First-principles data

Q: What does DFT-LDA give for the (110) surface of Ru2AlSi (P4/mmm) (4.1 Å film)?
A: The work function φ is 5.11 eV.

Q: What does GFN1-xTB (tight binding) give for Nb3Mo9S6As2Se16 (Cm) (dopants far apart)?
A: The average DOS within approximately ±0.4 eV of the Fermi level is 0.670 states/eV per atom.

Task: estimate the PET-OMAD-S+D3(BJ) (machine-learned potential) result for Ca at the Ba position (CaBa) (site 1 of 2) in Ba3W2O9 (R-3m) (on 1 of 12 sublattice sites).
Answer: ΔE_sub 0.47 eV

Task: estimate the r²SCAN result for neutral antisite Zn on the Pd sublattice (ZnPd) in Sr2PdZn (R3m) (28-site supercell).
Answer: mean outward displacement of first-shell atoms from the defect site -0.015 Å and displacement d_max of the most displaced host atom 0.055 Å

Task: estimate the GGA-PBEsol result for Cd6S5Se (Cm).
Answer: cell volume per atom 25.4 Å³/atom

Q: What does GGA-PBEsol give for the (001) surface of V11Fe (Immm) (18.6 Å thin film)?
A: The work function φ is 4.87 eV.

Task: estimate the GGA-PBEsol result for V15Pt (Pm-3m).
Answer: average DOS within approximately ±0.4 eV of the Fermi level 1.327 states/eV per atom

Q: What does r²SCAN give for the (100) surface of Ca2Pd2Ga (C2/c) (4.8 Å thin film)?
A: The work function φ is 2.94 eV.

Q: What does r²SCAN give for Hf2SiGeO8 (I-4m2)?
A: The incompressibility is 234 GPa.

Task: estimate the GGA-PBEsol result for Hg at the Al position (HgAl) in GaAlPAs (Pmm2) (on 1 of 8 sublattice sites) (remark: doubtful).
Answer: ΔE_sub 1.94 eV

Task: estimate the r²SCAN result for Ga substituting for Sn in Au7AgIn2Sn2 (C2/m) (1 in 4) (remark: doubtful).
Answer: average DOS within approximately ±0.4 eV of the Fermi level 0.347 states/eV per atom

Q: What does r²SCAN give for a neutral Hf vacancy (VHf) in HfIr2In (I4/mmm) (32-site supercell)?
A: The average DOS within approximately ±0.4 eV of the Fermi level is 0.326 states/eV per atom.